DFT results

A Ti atom (in C9H21O3Ti; bonded to 3 O, and to 3 O of the surface) of the adsorbed product of the step O-H* + Ti(OiPr)4 → O-Ti(OiPr)3* + iPrOH on hydroxylated β-Ga2O3(010), with 5.8 terminal OH and 5.8 bridging OH per nm² (coverage 0.73 per nm²) was studied in HSE06 ΔSCF on r2SCAN+rVV10 geometries (remark: not checked against measurements; the product may have lower forms; less sure for a transition metal in a compound), where its core-level Ti 2p3/2 binding-energy shift (relative to Ti bonded to 4 O in gaseous Ti(OiPr)4) equals 0.78 eV.

Within HISS, a near-interfacial O_i defect in the SiO₂-on-4H-SiC(112̄0) structure (4H-SiC side of interface 2, 7.4 Å deep, C_1Si_2 in the +2 state, Si_4 in the -2 state) (remark: one site in one model; the same calculation in HSE06 missed its lab check) is found to have an E(+1/0) − E_V in terms of the 4H-SiC valence band edge of 0.64 eV.

Within r2SCAN, an extra K atom in amorphous NbN (relaxed from the largest voids, mean over sites) (remark: a learned potential made the glass) is found to have a Bader charge of K at the transition state of the easiest hop of 0.63 e, a V_B(K) at the TS of the lowest-E_a hop of 13.7 Å3, a magnetic moment of K at the saddle point of the lowest-barrier hop of 0 μ_B and a d_NN(K) at the saddle point of the lowest-barrier hop of 2.35 Å.

Within r2SCAN+rVV10 on rev-vdW-DF2 geometries, an ordered monolayer of the silanetriol C10H7F17O3Si (O-H* + R-Si(OH)3 → O-Si(OH)2R* + H2O, R = 1H,1H,2H,2H-perfluorodecyl) on hydroxylated m-HfO₂(1̄11) (terminal OH: 2.3 per nm², bridging OH: 2.3 per nm²) (packing density 2.29 molecules/nm², 1 per supercell) (remark: not checked against measurements; the silanes aren't cross-linked; protons moved, so the layer isn't quite the equation's product; includes a rearrangement of the surface) is found to have a ΔE_rxn per molecule (vs uncoated surface + gas, negative if favourable) of -2.35 eV.

Within HSE06+D3(BJ)//r2SCAN+rVV10, a 6-atom Mg nanocluster on the CH₃-capped Si(111) surface, one CH₃ per top Si atom (lowest-energy isomer identified, without surface reaction) (remark: the same calculation in r2SCAN+rVV10 missed its lab check; a larger cell may hold a lower, longer shape; the heaped form may be barely stable, or a saddle) is found to have an energy gain per atom on clustering of isolated adatoms (positive if clustering is favorable) of 0.30 eV, a binding energy per atom relative to free atoms (positive = bound) of 0.52 eV and a dissociation energy into adsorbed 4-atom and 2-atom clusters of 0.58 eV.

hexagonal Ga1 S1 [P6₃/mmc] (isostructural with β-GaS, [0001] tensile strain under uniaxial stress conditions) was studied in r2SCAN+rVV10, where its strain energy at 1% tensile strain equals 0.3 meV atom⁻¹, its strain energy at 1.75% tensile strain equals 0.7 meV atom⁻¹, its strain energy at 2.5% tensile strain equals 1.3 meV atom⁻¹ and its strain energy at 3.8% tensile strain equals 2.8 meV atom⁻¹.

A substitutional nitrogen impurity at the oxygen site in cubic Y₂O₃ [Ia3̄] (M_tot = 1 μ_B at q = 0, M_tot = 0 μ_B at q = -1) was studied in r2SCAN (remark: such values missed their lab check), where its reorganisation energy λ for q = 0, starting at the q = -1 equilibrium geometry equals 0.96 eV, its Huang–Rhys factor for lattice relaxation after the charge-state change -1 → 0, evaluated in charge state 0 equals 23, its effective phonon energy at charge 0, 0/-1 configuration coordinate equals 36 meV, its reorganisation energy λ for q = -1, starting at the q = 0 equilibrium geometry equals 1.01 eV, its Huang–Rhys factor for lattice relaxation after the charge-state change 0 → -1, evaluated in charge state -1 equals 23 and its effective phonon energy at charge -1, 0/-1 configuration coordinate equals 38 meV.

A substitutional manganese impurity at the titanium site in rutile TiO₂ [P4₂/mnm] (charge -2, spin 5/2, about D2h symmetry, nucleus: Mn with 6 O at 2.07 to 2.11 Å, part of the defect and with the most spin) was studied in PBEsol on HSE06 geometries (remark: transition-metal guests' couplings missed their lab check; the orbital term is left out, and may be large), where its isotropic hyperfine constant a of ⁵⁵Mn equals -121 MHz and its ⁵⁵Mn anisotropic hyperfine coupling b (A∥ = a + 2b) equals 0.93 MHz.